1. La2ScAlO6 (R-3): optB88-vdW (remark: doubtful: the cell and its end members may not have kept one structure) mixing energy relative to LaAlO3 and LaScO3 in the R-3c structure 7.266 meV per atom